First-principles data

MnGeCl₄ (C2/m, no. 12) by MS0 → net magnetization 0.8 μB per atom
Cr₂ZrS₄, thin (001)-oriented layer, approximately 11 Å thick, indexed in the ordered unit cell, with Te on the outermost S sites by PBEsol → net magnetization 0.4 μB per atom
strontium iron niobate (Sr₂FeNbO₆) (P2₁/c, no. 14) by HSE06 (remark: not the ground state) → net magnetization 0.5 μB per atom
BaFeRhP₂(100) surface (I4̄m2, no. 119), t_film = 3.8 Å by HSE06 (remark: doubtful) → net magnetization 0.6 μB per atom
Mg₂Co₃O₈ (C2/m, no. 12) by r2SCAN → net magnetization 0.2 μB per atom
CeIr₂Sn₂(100) surface (P4/nmm, no. 129), t_film = 8.8 Å by PBEsol → net magnetization 0.0 μB per atom
CoAl5 (P-3m1), (10-10) surface, 4.9 Å film by r2SCAN (remark: doubtful) → net magnetization 0.2 μB per atom
HfTiV2O8 (Pm) by PBEsol → net magnetization 0.2 μB per atom
Ag4Ni5 (C2/m) by PBEsol → net magnetization 0.3 μB per atom
W2MoVO8 (Cmm2), (100) surface, 10.2 Å film by PBEsol → net magnetization 0.1 μB per atom
Rb2RuCl4Br2 (I4/mmm), (100) surface, 7.1 Å film by HSE06 → net magnetization 0.2 μB per atom
Ruddlesden-Popper Sr₃Fe₂O₆(101) surface, t_film = 11.2 Å by PBEsol (remark: not the ground state) → net magnetization 0.7 μB per atom
SrRhO₄ (C2/c, no. 15) by PBEsol → net magnetization 0.2 μB per atom
Sc3RhCo2 (P4/mmm), (101) surface, 5.9 Å film by PBEsol → net magnetization 0.1 μB per atom
NbAu₆Ni (P4/mmm, no. 123) by MS-B86bl → net magnetization 0.0 μB per atom
Ti₄Cu₃Ag₃ (Amm2, no. 38) by HSE06 (remark: not the ground state) → net magnetization 0.4 μB per atom